Calculated properties

PBEsol on r2SCAN geometries predicts that Si migration by the vacancy mechanism in ScAl [Pm-3m] (on Al's site, paired with a vacancy of Al) (remark: not checked against measurements) has a solute-vacancy binding energy (positive if they attract) of 0.29 eV.